First-principles data

| Crystal | Symmetry | Method | Orientationally averaged effective hole mass (harmonic average) [m₀] | Shear modulus (VRH average) [GPa] | Young's modulus E in the Hill approximation [GPa] | Voigt-Reuss-Hill Poisson ratio ν_VRH | Polycrystalline P-wave velocity [km s⁻¹] |
|---|---|---|---|---|---|---|---|
| CsAg2I3 | Immm | GGA-PBEsol | 0.526 | 7.36 | 19.87 | 0.350 | 2.403 |